| compound | space group | measured | theory | result |
|---|---|---|---|---|
| Sr2FeRuO6 (strontium iron ruthenium oxide) | R-3 | - | r2SCAN+U | density 5.89 g/cm³; energy above competing phases -60 meV/atom |
| Ta3V2Si3C | P63/mcm | - | PBE | density 10.10 g/cm³; energy above competing phases -62 meV/atom; cohesive energy 6.95 eV/atom; states at Fermi level 0.55 per eV per atom |
| Mn2Co4SnSb (manganese cobalt tin antimonide) | I41/amd | - | PBE | density 9.01 g/cm³; cohesive energy 4.30 eV/atom; states at Fermi level 0.26 per eV per atom |
| LaGd4N5 (lanthanum gadolinium nitride) | R-3m | - | r2SCAN | density 8.70 g/cm³; energy above competing phases 19 meV/atom; cohesive energy 6.10 eV/atom; states at Fermi level 0.02 per eV per atom |
| Li4Fe3GaO8 (lithium iron gallium oxide) | R-3m | - | r2SCAN+U | density 4.50 g/cm³; energy above competing phases 35 meV/atom |
| La2YWN5 | Fmmm | - | r2SCAN+rVV10 | density 7.68 g/cm³; energy above competing phases 69 meV/atom; cohesive energy 6.53 eV/atom |
| AgMoF8 (silver molybdenum fluoride) | P4/n | - | r2SCAN+U | density 2.72 g/cm³ |
| Th3PaO8 | R-3m | - | r2SCAN | density 10.11 g/cm³; energy above competing phases 8 meV/atom; cohesive energy 8.01 eV/atom |
| LuMn2Ge2 (lutetium manganese germanide) | I4/mmm | - | r2SCAN | density 8.18 g/cm³; energy above competing phases -26 meV/atom; cohesive energy 4.21 eV/atom; states at Fermi level 0.58 per eV per atom |
| Li5CoN2 (lithium cobalt nitride) | Pmmm | - | r2SCAN | density 2.38 g/cm³; cohesive energy 3.16 eV/atom |
| LiBePO4 | Pna21 | - | r2SCAN | density 2.68 g/cm³; energy above competing phases 9 meV/atom; cohesive energy 5.57 eV/atom |
| CsLuO2 (cesium lutetium oxide) | R-3m | CsLuO2 (phase not stated): density 7.8 g/cm³ | r2SCAN | density 7.98 g/cm³; energy above competing phases 1 meV/atom; cohesive energy 5.53 eV/atom |